Calculated properties

With r2SCAN+SOC, we obtain for scandium carbide (Sc3C) (#71) a computed band gap of 0.0 eV.
Calculations on a V_{Na}⁰ center in sodium mercury fluoride (NaHgF3) (#161) (40-atom simulation cell, with respect to the elemental phases) with PBEsol yield an energy of formation of 5.3 eV.
Calculations on the (0 0 1) surface plane of Co2Ni intermetallic (#141) (thickness t = 10.3 Å) with PBEsol yield a net spin moment of 1.4 Bohr magnetons per atom.
Calculations on calcium magnesium titanium oxide (CaMgTi2O6) (#31) with DD-RSH-CAM yield a computed band gap of 5.1 eV.
With HSE06, we obtain for a P_{N} center (next to 1 As) in Mg2AsN3 (#36) (1 of 24 replaced) a unit cell dimension a of 10.05 Å, a unit-cell parameter b of 5.792 Å, a unit-cell edge length c of 5.043 Å, a d_avg (doped site to nearest atom) of 2.149 Å and a relative change in volume per atom of 2.713 %.
Calculations on the (11-20) surface plane of hafnium gallium tin nitride (Hf4GaSnN2) (#187) (thickness t = 6.4 Å) with WC yield a work function φ of 3.3 eV.
Calculations on CsCu4S3 (P4/mmm) with r2SCAN yield a density of states within about 0.4 eV of the Fermi energy of 0.506 states/eV per atom.
Calculations on In2Ga3AlSb6 (P-4m2) with r2SCAN yield a computed largest energy gap near the Fermi level of 0.300 eV and a computed E_LUMO − E_HOMO of 0.300 eV.